| Formula | Case | Method | Remark | net Ir GPC at 100 °C [atoms/nm²] |
|---|---|---|---|---|
| thermal ALD of Ir on Ir(211) from Ir(cod)Cp, then O2, then H2 | doses: 10 Pa for 2 s then 100 Pa for 10 s then 100 Pa for 10 s, with 5 s purges, cod: 1,5-cyclooctadiene | a mean-field microkinetic model on rev-vdW-DF2 (worse than guessing on published processes) | this model missed its lab check; every site acts as a step edge in the model; the precursor already loosens a ligand as it lands; the model has no sink for the precursor's carbon, so any that stays limits growth; no growth of Ir, with solid C favoured; that may be false, as this functional puts deposition too far uphill | 0.0067 |